CdI2-type platinum diselenide, at 3 gigapascals by vdW-DF-cx -> theoretical band gap 0.00 eV; vs lab value: PtSe2 (1T, P-3m1): band gap 0.62 eV (film, bilayer, scanning tunneling spectroscopy)
tetragonal PbHgS2 [P-4m2] by r²SCAN -> theoretical band gap 0.76 eV